Computed values

CoTa2F12·2H2O (P-1, No. 2) by r2SCAN+rVV10 => volume per atom 11.9 A^3/atom
Mg3WO6 (R-3, No. 148) by HSE06 => computed VBM–CBM gap 4.92 eV
ordered TiTe1.5S0.5 (Pm, No. 6) by r2SCAN+rVV10 => shear modulus of elasticity 19 GPa, Young's modulus E 47 GPa
Cs3KAu4 (P4/mmm), start: r²SCAN by GW (G0W0 from r2SCAN) => computed VBM–CBM gap 1.51 eV
Ba4AgGa6AsSe10S6 (Pm, No. 6) by r2SCAN => volume per atom 28.4 A^3/atom
Rb2K4Mg3Si3Te6Se6 (Cmm2, No. 35) by HSE06 => computed VBM–CBM gap 2.58 eV
CsPb (I4_1/acd, No. 142), (114) surface plane by r2SCAN+rVV10 (remark: perhaps lowered by a distortion) => E_surf 0.34 J m⁻²
magnesium orthogermanate (Fd-3m, No. 227) by HSE06 => computed VBM–CBM gap 5.19 eV; vs experiment: Mg2GeO4 (spinel, Fd-3m): optical gap 5.1 eV (film, spectroscopic ellipsometry)